r²SCAN+rVV10 on rev-vdW-DF2 geometries predicts that an ordered monolayer of the thiol C11H25NS (R-SH → RS* + ½ H2, R = 11-aminoundecyl) on clean Ir(111) (remark: this kind of calculation missed its lab check) has a most stable coverage by energy per molecule (among 3.93, 4.49 and 5.24) of 3.93 molecules/nm².